Simulation summary

Crystal, Space group, Case, Method, Remark, Result
tetradymite-type Bi2Te2Se, R-3m, +3% [11-20] uniaxial strain, r²SCAN+D3(BJ), -, atomic volume 33 Å³/atom
VRuCo2, P4/mmm, -, r²SCAN, -, bulk elastic modulus 281 GPa
Li8SnGeO8, Amm2, -, LDA, doubtful: it includes the strain energy of another functional's geometry, ΔE_f -2.2 eV/atom
Pt3AuZn4, P4/mmm, -, AM05, -, density of states within about 0.2 eV of the Fermi energy 0.236 states/eV per atom
W2TiVO8, Cmmm, -, PET-OMat-S (machine-learned potential), not the ground state; doubtful: it relaxed to a cell whose proportions differ from the given one's by over 8%; without LO-TO splitting, ω_max(Γ) 861 cm^-1
Zr2Hf2C3N, R-3m, cell parameters taken from Zr2Ti2C3N, r²SCAN, -, mean nearest-neighbour distance 2.228 Å; average of the 6 shortest interatomic distances from the Hf site 2.229 Å
In3Ga2P2As3, Cm, -, r²SCAN, -, directional harmonic mean hole mass ⟨1/m_h*⟩⁻¹ 0.113 mₑ
Zr6TiV3Ag2, I4mm, -, MACE-MPA-0 (machine-learned potential), -, ΔE_f 0.1 eV/atom
Ti4Ru, R-3m, -, SevenNet-0 (machine-learned potential), -, isotropic shear modulus μ (Hill approximation) 21.65 GPa; Young's modulus E in the Hill approximation 61.89 GPa; C11 177.1 GPa; C12 135.7 GPa; C13 123.4 GPa; C33 189.2 GPa
Hf2MoCo6Al3, P4/mmm, -, MACE-MPA-0 (machine-learned potential), doubtful: it relaxed to a cell whose proportions differ from the given one's by over 8%, C44 88.13 GPa; Poisson's ratio (Voigt–Reuss–Hill average) 0.326; longitudinal wave speed c_L in a polycrystal 5.576 km s⁻¹; polycrystalline transverse sound velocity 2.835 km s⁻¹; Debye temperature (elastic) 399.6 K
Ag2Zn3In3, R32, on the lattice of Ag2Zn3Al3, r²SCAN, -, mean nearest-neighbour distance 2.563 Å; average of the 14 shortest interatomic distances from the In site 2.925 Å
In3Sb2As, I4/mmm, -, HSE, -, density of states within about 0.2 eV of the Fermi energy 0.487 states/eV per atom
In2GeCl6, P-3m1, -, rev-vdW-DF2, doubtful: two programs disagree under rev-vdW-DF2, theoretical band-gap energy 1.0 eV
CdTiPt6, P4/mmm, -, rMS-RPBEl, -, density of states within about 0.2 eV of the Fermi energy 0.692 states/eV per atom
Al5N3PSb, R3m, -, GGA-PBEsol, -, atomic volume 15 Å³/atom
YWN3, C2/c, under 7.5 GPa, r²SCAN, -, theoretical band-gap energy 2.6 eV